Calculated properties

Formula & System & Method & Remark & Calculated band gap of the thin slab before the reaction step, including surface states [eV] & Slab HOMO energy vs. vacuum before the reaction step [eV] & Lowest unoccupied level of the slab relative to the vacuum level before reaction [eV] & Calculated band gap of the thin slab at the transition state, including surface states [eV] & Calculated E$_{gap}$ (thin slab, incl. surface states, products adsorbed) [eV] \\
\hline
a-SiO$_{2}$ surface at a coverage of 4.1 F nm⁻² & etch step (*O)3SiF + HCl(g) → (*O)2SiClF + *OH (HCl breaking the Si-O back bond), site: Si, initial bonds: F 1.56 Å, O 1.61 Å, O 1.62 Å, O 1.64 Å, bond broken: 1.64 Å, cell area: 1.45 nm² & HSE06-D3(BJ)//r2SCAN+rVV10 & one edge is a state of the slab's back; one patch of a glass that a learned potential made; one site of one small amorphous model; the surface is metastable, as it has a lower form & 7.63 & -9.82 & -2.19 & 6.26 & 7.55 \\